DFT results

Q: What does DFT (r2SCAN) give for BaLuPd2Ga2 (P-3m1)?
A: The calculated density is 8.023 g/cc, the nearest-neighbor distance averaged over all atoms is 2.822 Å, the lattice parameter along the a axis is 4.505 Å, the lattice parameter c is 7.827 Å and the ⟨d⟩ from the Lu site to its 12 NNs is 2.976 Å.

Task: estimate the DFT (r2SCAN) result for NbHfAl (Imma).
Answer: calculated density 8.740 g/cc, nearest-neighbor distance averaged over all atoms 2.838 Å, lattice parameter along the a axis 5.343 Å, lattice parameter c 7.829 Å and ⟨d⟩ from the Hf site to its 6 NNs 2.723 Å

Q: What does DFT (r2SCAN) give for Ba1 Ga3 H3 Sn3 Sr2 (#146)?
A: The calculated density is 5.336 g/cc, the nearest-neighbor distance averaged over all atoms is 2.185 Å, the lattice parameter along the a axis is 7.770 Å, the lattice parameter c is 15.73 Å and the average Ga-site bond length (first coordination sphere) is 1.717 Å.

Task: estimate the DFT (r2SCAN) result for Ge7STe6 (R-3m).
Answer: calculated density 6.064 g/cc, nearest-neighbor distance averaged over all atoms 2.933 Å, lattice parameter along the a axis 4.171 Å, lattice parameter c 71.21 Å and ⟨d⟩ from the Ge site to its 6 NNs 2.947 Å

Q: What does DFT (r2SCAN) give for Al6 As1 N2 P2 Sb1 (#1)?
A: The calculated density is 3.468 g/cc, the nearest-neighbor distance averaged over all atoms is 2.098 Å, the lattice parameter along the a axis is 6.349 Å, the b-axis lattice constant is 6.352 Å, the lattice parameter c is 6.458 Å and the average Al-site bond length (first coordination sphere) is 2.143 Å.

Q: What does r2SCAN+D3(BJ) give for Pt2 S2 Se4 Zr1 (#12)?
A: The calculated density is 7.243 g/cc, the nearest-neighbor distance averaged over all atoms is 2.487 Å, the lattice parameter along the a axis is 13.63 Å, the b-axis lattice constant is 3.695 Å, the lattice parameter c is 8.126 Å and the lattice parameter β (conventional cell) is 105.2 deg.

Q: What does DFT (r2SCAN) give for ZrSc (Pmma) (3 + 3 superlattice)?
A: The calculated density is 4.695 g/cc, the nearest-neighbor distance averaged over all atoms is 3.188 Å, the lattice parameter along the a axis is 5.157 Å, the b-axis lattice constant is 9.937 Å, the lattice parameter c is 5.640 Å and the average distance between Zr and its 12 nearest neighbours is 3.219 Å.

Task: estimate the DFT (r2SCAN) result for cobalt disilicide (#123).
Answer: calculated density 5.147 g/cc, nearest-neighbor distance averaged over all atoms 2.336 Å, lattice parameter along the a axis 2.702 Å, lattice parameter c 5.087 Å and ⟨d⟩ from the Co site to its 8 NNs 2.357 Å
Experimentally, CoSi2 (Fm-3m) has a density of 4.96 g/cm³ (X-ray).

Task: estimate the DFT (r2SCAN) result for Cd1 In2 N8 P2 Zn3 (#1).
Answer: calculated density 6.177 g/cc, nearest-neighbor distance averaged over all atoms 1.820 Å, lattice parameter along the a axis 5.296 Å, b-axis lattice constant 5.627 Å, lattice parameter c 6.425 Å and average distance between Zn and its 4 nearest neighbours 2.044 Å

Q: What does DFT (r2SCAN) give for Bi2 Cd1 K2 Mg1 (#115)?
A: The calculated density is 5.204 g/cc, the nearest-neighbor distance averaged over all atoms is 3.228 Å, the lattice parameter along the a axis is 4.895 Å, the lattice parameter c is 8.430 Å and the ⟨d⟩ from the Bi site to its 4 NNs is 3.022 Å.

Task: estimate the DFT (r2SCAN) result for Cd1 Cu4 Sc1 (#216) (biaxially strained by +2.4% in the (110) plane).
Answer: calculated density 7.752 g/cc, nearest-neighbor distance averaged over all atoms 2.603 Å, shortest bond length from Cu to its first coordination sphere 2.425 Å, maximum distance from Cu to its first-shell neighbors 2.540 Å and strain perpendicular to the (110) plane -1.624 %

Q: What does DFT (r2SCAN) give for Cs4BeSb2 (R-3m)?
A: The calculated density is 3.645 g/cc, the nearest-neighbor distance averaged over all atoms is 3.180 Å, the lattice parameter along the a axis is 6.473 Å, the lattice parameter c is 29.53 Å and the average Sb-site bond length (first coordination sphere) is 2.279 Å.

Q: What does DFT (r2SCAN) give for Al2 Mo5 Pt1 (#115)?
A: The calculated density is 9.928 g/cc, the nearest-neighbor distance averaged over all atoms is 2.535 Å, the lattice parameter along the a axis is 4.883 Å, the lattice parameter c is 5.112 Å and the ⟨d⟩ from the Pt site to its 14 NNs is 2.883 Å.

Task: estimate the DFT (r2SCAN) result for Ag1 Cu1 Hg1 Si1 Te4 (#82).
Answer: calculated density 6.360 g/cc, nearest-neighbor distance averaged over all atoms 2.621 Å, lattice parameter along the a axis 6.278 Å, lattice parameter c 12.06 Å and ⟨d⟩ from the Hg site to its 4 NNs 2.881 Å

Task: estimate the DFT (r2SCAN) result for TiV2CN2 (P-3m1).
Answer: calculated density 5.829 g/cc, nearest-neighbor distance averaged over all atoms 2.068 Å, lattice parameter along the a axis 2.946 Å, lattice parameter c 7.192 Å and ⟨d⟩ from the V site to its 6 NNs 2.078 Å

Q: What does DFT (r2SCAN) give for BeCd2Hg3Te6 (P3m1)?
A: The calculated density is 6.665 g/cc, the nearest-neighbor distance averaged over all atoms is 2.741 Å, the lattice parameter along the a axis is 4.538 Å, the lattice parameter c is 22.37 Å and the ⟨d⟩ from the Be site to its 4 NNs is 2.628 Å.

Q: What does DFT (r2SCAN) give for Pt2 Sc3 Zn1 (#123)?
A: The calculated density is 9.138 g/cc, the nearest-neighbor distance averaged over all atoms is 2.843 Å, the lattice parameter along the a axis is 3.331 Å, the lattice parameter c is 9.668 Å and the ⟨d⟩ from the Pt site to its 14 NNs is 3.035 Å.

Q: What does r2SCAN+rVV10 give for Pb1 Se6 Si2 Sn1 (#149)?
A: The calculated density is 5.252 g/cc, the nearest-neighbor distance averaged over all atoms is 2.410 Å, the lattice parameter along the a axis is 6.690 Å, the lattice parameter c is 6.983 Å and the average Se-site bond length (first coordination sphere) is 2.283 Å.

Q: What does DFT (r2SCAN) give for Ru1 Ti2 (#164)?
A: The calculated density is 7.159 g/cc, the nearest-neighbor distance averaged over all atoms is 2.683 Å, the lattice parameter along the a axis is 4.405 Å, the lattice parameter c is 5.432 Å and the ⟨d⟩ from the Ti site to its 8 NNs is 2.709 Å.

Q: What does DFT (r2SCAN) give for Cu1 Fe1 Zn6 (#123) (remark: not the ground state)?
A: The calculated density is 8.091 g/cc, the nearest-neighbor distance averaged over all atoms is 2.645 Å, the lattice parameter along the a axis is 3.745 Å, the lattice parameter c is 7.487 Å and the ⟨d⟩ from the Fe site to its 12 NNs is 2.651 Å.

Task: estimate the DFT (PBEsol) result for Fe1 Pt2 Sb1 (#139).
Answer: calculated density 15.10 g/cc, nearest-neighbor distance averaged over all atoms 2.767 Å, lattice parameter along the a axis 3.913 Å, lattice parameter c 8.156 Å and ⟨d⟩ from the Pt site to its 12 NNs 2.806 Å

Task: estimate the hybrid DFT (HSE06) result for CsPO3 (Immm).
Answer: calculated density 3.075 g/cc, nearest-neighbor distance averaged over all atoms 1.883 Å, lattice parameter along the a axis 6.377 Å, b-axis lattice constant 8.440 Å, lattice parameter c 8.503 Å and mean nearest-neighbour distance of O 1.536 Å

Q: What does hybrid DFT (HSE06) give for NaLiSO4 (I-4)?
A: The calculated density is 2.188 g/cc, the nearest-neighbor distance averaged over all atoms is 1.669 Å, the lattice parameter along the a axis is 5.078 Å, the lattice parameter c is 7.415 Å and the ⟨d⟩ from the S site to its 4 NNs is 1.475 Å.
Experimentally, NaLiSO4 (hexagonal, P31c) has a density of 2.54 g/cm³.

Q: What does DFT (r2SCAN) give for rock-salt ZnO (Fm-3m) (-0.75% uniaxial strain along [001])?
A: The calculated density is 6.913 g/cc, the nearest-neighbor distance averaged over all atoms is 2.123 Å, the shortest bond length from O to its first coordination sphere is 2.123 Å, the maximum distance from O to its first-shell neighbors is 2.146 Å and the average lateral strain is 0.293 %.
In experiments on unstrained ZnO (rock salt, Fm-3m), the density is 6.91 g/cm³.